- tetragonal FeTlAl in No. 107: HSE06 electronic density of states near the Fermi level (within about 0.2 eV) 0.283 states/eV per atom, spin polarization near the Fermi level 15.11 %, largest local spin magnetic moment μ_spin 2.722 μ_B